DFT results

formula & symmetry & functional & result & measured \\
\hline
KSnGeH & P3m1 & HSE06 & calculated least direct gap 1.00 eV; density 3.79 g/cm³ & - \\
hexagonal lead monosulfide & P63/mmc, #194 & HSE06 & calculated least direct gap 0.30 eV; density 7.38 g/cm³ & PbS (phase not stated): density = 7500 kg/m³ (cubic); PbS (rocksalt, Fm-3m): smallest direct gap = 0.41 eV (300 K, direct) \\
rhombohedral KBeCl3 & R32, #155 & HSE06 & calculated least direct gap 6.93 eV; density 1.56 g/cm³; energy above competing phases 32 meV/atom & - \\
orthorhombic dicadmium stannate & Pbam, #55 & HSE06 & calculated least direct gap 2.12 eV; calculated band gap with spin-orbit coupling 2.08 eV; density 7.64 g/cm³; energy above competing phases 21 meV/atom & - \\